Q: What does r2SCAN+D4 give for Ge3Te4 (R-3m)?
A: The modulus of rigidity (G) is 8 GPa and the Young's modulus is 22 GPa.

Q: What does r2SCAN meta-GGA give for YCuIn (P-62m)?
A: The modulus of rigidity (G) is 45 GPa and the Young's modulus is 115 GPa.

Q: What does r2SCAN meta-GGA give for Ca7ZnHf12O32 (Cm)?
A: The modulus of rigidity (G) is 47 GPa and the Young's modulus is 123 GPa.

Task: estimate the r2SCAN meta-GGA result for Ca2PdIn3 (Cm).
Answer: modulus of rigidity (G) 24 GPa and Young's modulus 64 GPa

Task: estimate the r2SCAN meta-GGA result for W2O3(PO4)2 (P21/m).
Answer: modulus of rigidity (G) 47 GPa and Young's modulus 113 GPa

Q: What does r2SCAN meta-GGA give for V6Si5 (Ibam)?
A: The modulus of rigidity (G) is 131 GPa and the Young's modulus is 315 GPa.

Task: estimate the r2SCAN+rVV10 result for Ag2HgSnSe2S2 (P1).
Answer: modulus of rigidity (G) 11 GPa and Young's modulus 30 GPa

Q: What does r2SCAN+rVV10 give for BaPt2In2 (I4/mmm)?
A: The modulus of rigidity (G) is 21 GPa and the Young's modulus is 59 GPa.

Task: estimate the r2SCAN meta-GGA result for Ta5Nb2W5 (C2/m).
Answer: modulus of rigidity (G) 68 GPa and Young's modulus 186 GPa

Task: estimate the r2SCAN meta-GGA result for Zr4Ga3Ge (Pmma).
Answer: modulus of rigidity (G) 75 GPa and Young's modulus 188 GPa

Q: What does r2SCAN meta-GGA give for Na2VO3 (C2/m)?
A: The modulus of rigidity (G) is 65 GPa and the Young's modulus is 160 GPa.

Q: What does r2SCAN meta-GGA give for CuAuSn (I4/mmm)?
A: The modulus of rigidity (G) is 34 GPa and the Young's modulus is 93 GPa.